Simulation summary

* FeCl$_{2}$(10$\bar{1}$4) slab, top Fe atom (originally bonded to 5 Cl) carrying 1 en (en = ethylenediamine), surface area of 1.50 nm² per cell: r2SCAN+rVV10 Bader charge q of the iron atom 1.32 e, net Bader charge of all ligands 0.19 e, outward shift of the Fe atom 0.19 Å, smallest bond length linking the iron atom to the surface 2.32 Å, number of bonds still linking the Fe atom to the surface 5